Within optPBE-vdW, a neutral Sb interstitial in Y6Bi2Sb3Te (space group C2/m) (36-atom cell, from the pure elements) (remark: doubtful: it includes the strain energy of another functional's geometry) is found to have an E<sub>form</sub> of 3.65 eV. A neutral missing Mo atom in MoBe<sub>12</sub> (space group I4/mmm) (Mo-rich case, periodic cell with 52 atoms) was studied in SevenNet-0 (machine-learned potential), where its E<sub>form</sub> equals 3.27 eV. Neutral Mg on the Au site in AgAuMgBa (space group R3m) (32-atom host supercell, chemical potentials taken from the elemental phases) was studied in r2SCAN+SOC (remark: doubtful: it includes the strain energy of another functional's geometry), where its E<sub>form</sub> equals 1.57 eV. Neutral Pb on the Ti site in PbTi<sub>2</sub>Ba<sub>3</sub>O<sub>9</sub> (space group P-3m1) (30-atom host supercell, chemical potentials taken from the elemental phases) was studied in GGA-PBEsol, where its E<sub>form</sub> equals 7.70 eV. A neutral missing O atom (3-fold site) in Sn<sub>2</sub>Ni<sub>2</sub>BaO<sub>7</sub> (space group I4/mmm) (24-atom host supercell, chemical potentials taken from the elemental phases) was studied in r²SCAN (remark: not the ground state; doubtful: it includes the strain energy of another functional's geometry), where its E<sub>form</sub> equals 4.70 eV. Within GGA-PBEsol, a neutral missing Si atom (next to 4 Hf, 4 Si and 1 Ti) in NbTiHfSi<sub>6</sub> (space group Cm) (36-atom host supercell, chemical potentials taken from the elemental phases) is found to have an E<sub>form</sub> of 2.04 eV. A neutral missing Ti atom (next to 6 N) in Nb<sub>4</sub>Ti<sub>2</sub>CN<sub>5</sub> (space group P1) (36-atom host supercell, chemical potentials taken from the elemental phases) was studied in HSE (remark: doubtful: it includes the strain energy of another functional's geometry), where its E<sub>form</sub> equals 2.19 eV. Within mBEEF, a neutral Hg-on-Zn antisite (next to 4 Te) in HgZnSeTe (space group P3m1) (32-atom cell, from the pure elements) (remark: doubtful: it includes the strain energy of another functional's geometry) is found to have an E<sub>form</sub> of 0.64 eV. Within GGA-PBEsol, a neutral missing Y atom in Cu<sub>6</sub>Y<sub>2</sub>Ca (space group P6/mmm) (27-atom host supercell, chemical potentials taken from the elemental phases) is found to have an E<sub>form</sub> of 3.18 eV. Neutral Rh on the Y site (next to 3 Mg, 12 Rh and 1 Y) in Rh<sub>8</sub>Y<sub>3</sub>Mg (space group Cm) (36-atom host supercell, chemical potentials taken from the elemental phases) was studied in r²SCAN, where its E<sub>form</sub> equals 3.15 eV. A neutral missing O atom (site 8 of 8) in CsH<sub>5</sub>P<sub>2</sub>O<sub>8</sub> (space group P-1) (32-atom host supercell, chemical potentials taken from the elemental phases) was studied in vdW-DF-cx (remark: doubtful: it includes the strain energy of another functional's geometry), where its E<sub>form</sub> equals 3.25 eV. Within HSE, neutral B on the As site in B<sub>3</sub>NPAs (space group Cm) (24-atom host supercell, chemical potentials taken from the elemental phases) (remark: doubtful: it includes the strain energy of another functional's geometry) is found to have an E<sub>form</sub> of 0.89 eV.